DFT results

Crystal; Space group; Theory; Remark; CBM effective mass [m_e]
GaVO4 (gallium orthovanadate); I4_1/amd; MS2; doubtful; 1.95